ZnN₆ (zinc nitride) [P2₁/c, #14] ((001) in-plane biaxial strain of +2%) was studied in rVV10 (remark: without LO-TO splitting), where its highest optical phonon frequency at Γ equals 2168 cm^-1.